Computed values

Ta2Nb5V5 (space group P2/m), superlattice with a 1 + 1 repeat by PBEsol => N(E) within ~0.4 eV of E_F 1.492 states/eV per atom
cubic V3Si by rVV10 => N(E) within ~0.4 eV of E_F 1.261 states/eV per atom
Ca3Zn (space group P4/mmm) by r2SCAN => N(E) within ~0.4 eV of E_F 0.853 states/eV per atom
HfTiGe (space group P4/mbm), superlattice with a 1 + 1 repeat by r2SCAN (remark: doubtful: the average over energy may be far from the value at the Fermi level itself, and can even change the other way) => N(E) within ~0.4 eV of E_F 0.474 states/eV per atom
In2SeS (space group P4/nmm), superlattice with a 2 + 2 repeat by SG4 => N(E) within ~0.4 eV of E_F 0.441 states/eV per atom
Pt4CoNi (space group P4/mmm), superlattice with a 1 + 1 repeat by HSE06 => N(E) within ~0.4 eV of E_F 0.358 states/eV per atom, spin polarization near E_F -15.44 %, largest local magnetic moment (spin contribution) 2.364 μ_B
fluorite-type NiSi2 by MVS => N(E) within ~0.4 eV of E_F 0.253 states/eV per atom
Ti4Ga2GeC (space group P-3m1), superlattice with a 1 + 1 repeat by LDA => N(E) within ~0.4 eV of E_F 0.695 states/eV per atom
Co2Ir2Rh (space group P4/m), superlattice with a 1 + 1 repeat by MS-B86bl => N(E) within ~0.4 eV of E_F 1.192 states/eV per atom, spin polarization near E_F -0.42 %, largest local magnetic moment (spin contribution) 1.613 μ_B
SrPd2GaSi (space group P4/nmm) by optB88-vdW => N(E) within ~0.4 eV of E_F 0.564 states/eV per atom
MoPt3 (space group Pm-3m) by vdW-DF-cx (remark: doubtful: the run may have ended in a false, metastable or unconverged electronic or spin state) => N(E) within ~0.4 eV of E_F 1.347 states/eV per atom, largest local magnetic moment (spin contribution) 0.000 μ_B
Nb6TeS (space group P-3), superlattice with a 3 + 3 repeat by r2SCAN => N(E) within ~0.4 eV of E_F 0.530 states/eV per atom
MnP-type PdSi (space group Pnma) by SOGGA => N(E) within ~0.4 eV of E_F 0.264 states/eV per atom
WPd2Cd (space group R-3m) by OFR2 => N(E) within ~0.4 eV of E_F 0.752 states/eV per atom
LaCoIn2Bi (space group P4/mmm) by r2SCAN => N(E) within ~0.4 eV of E_F 0.682 states/eV per atom, G_H 24.79 GPa, Hill Young's modulus E_H 66.16 GPa, second-order elastic constant C11 134.4 GPa, second-order elastic constant C12 39.97 GPa, second-order elastic constant C13 37.04 GPa
Ni2In-type Zr2Al by PBEsol => N(E) within ~0.4 eV of E_F 0.951 states/eV per atom
Co4CuAg (space group P4/mmm), 1 + 1 superlattice by OFR2 => N(E) within ~0.4 eV of E_F 0.818 states/eV per atom, spin polarization near E_F -60.10 %, largest local magnetic moment (spin contribution) 1.680 μ_B
VMo2 (space group P-3m1) by WC => N(E) within ~0.4 eV of E_F 0.628 states/eV per atom
Ag6InSn (space group Cmmm), 1 + 1 superlattice by r2SCAN => N(E) within ~0.4 eV of E_F 0.260 states/eV per atom
LaPd2SbP (space group P4/nmm) by HSE06 => N(E) within ~0.4 eV of E_F 0.281 states/eV per atom
Mo2Cu3Ni3 (space group P-6m2) by r²SCAN+rVV10 => N(E) within ~0.4 eV of E_F 1.105 states/eV per atom
Sc4Zn2SeS (space group C2/m), superlattice with a 2 + 2 repeat by PBEsol => N(E) within ~0.4 eV of E_F 0.636 states/eV per atom
Zr2SnPt (space group Amm2), superlattice with a 1 + 1 repeat by SG4 => N(E) within ~0.4 eV of E_F 0.930 states/eV per atom
Ba3PtPd4Au4 (space group C2/m), superlattice with a 1 + 1 repeat by HSE06 => N(E) within ~0.4 eV of E_F 0.253 states/eV per atom
SrMg2InO (space group P4/mmm) by LAK => N(E) within ~0.4 eV of E_F 0.295 states/eV per atom
WPtRhCo (space group Pma2), superlattice with a 2 + 2 repeat by r²SCAN+rVV10 => N(E) within ~0.4 eV of E_F 0.636 states/eV per atom, spin polarization near E_F -1.48 %, largest local magnetic moment (spin contribution) 1.546 μ_B
Ti2TaWMo2Co2 (space group Pmm2), superlattice with a 1 + 1 repeat by PBEsol => N(E) within ~0.4 eV of E_F 1.057 states/eV per atom, spin polarization near E_F 4.51 %, largest local magnetic moment (spin contribution) 0.760 μ_B
Mo2CoNi (space group I4/mmm) by LDA => N(E) within ~0.4 eV of E_F 0.940 states/eV per atom, largest local magnetic moment (spin contribution) 0.000 μ_B
Co4PtNi (space group P6/mmm) by r2SCAN => N(E) within ~0.4 eV of E_F 0.777 states/eV per atom, spin polarization near E_F -68.80 %, largest local magnetic moment (spin contribution) 2.093 μ_B
Ti2AgAu (space group Pmm2), superlattice with a 1 + 1 repeat by PBEsol => N(E) within ~0.4 eV of E_F 1.139 states/eV per atom, spin polarization near E_F 4.57 %, highest Γ-point phonon frequency of the simulation cell 233.9 cm-1, largest local magnetic moment (spin contribution) 0.381 μ_B
Sr2Pt6BC (space group P4mm), superlattice with a 2 + 2 repeat by PBEsol => N(E) within ~0.4 eV of E_F 0.280 states/eV per atom
BaAu2AlGa (space group Pmm2), superlattice with a 1 + 1 repeat by rSCAN (remark: doubtful: differences from other cells or methods may come from unequal k-meshes, smearings or other settings) => N(E) within ~0.4 eV of E_F 0.518 states/eV per atom